First-principles data

a-InGaZnO4 with 6.9 surface OH sites per nm², band of the bend of OH bonded to Ga and In (the 3rd highest in wavenumber of 3 such; 2 modes per cell), 1.2 nm² cell | rev-vdW-DF2 (remark: not checked against measurements; one small patch, and a learned potential made the glass) | infrared intensity per cell for polarization perpendicular to the surface 12 km/mol